formula	symmetry	system	functional	result	measured
C8H14O6Te2	P-1	-	DFT-LDA	me* 1.71 mₑ	-
CdAuP	P63/mmc	on the lattice of CaAuP	HSE	calculated VBM–CBM gap 0.00 eV	-
chalcopyrite AgGaS₂	I4̄2d	(100) plane strained biaxially by +1.6%, remaining dimensions unchanged	GW (G0W0 from HSE06)	calculated VBM–CBM gap 2.50 eV	unstrained AgGaS2 (chalcopyrite, I-42d): band gap 2.55 eV
tetragonal TiTaRu₂Si₄	P4mm	-	PET-OMat-S (machine-learned potential)	shear modulus (VRH average) 85.70 GPa; VRH-averaged elastic modulus E 212.3 GPa; C11 212.3 GPa; C12 80.00 GPa; C13 95.82 GPa; C33 260.8 GPa	-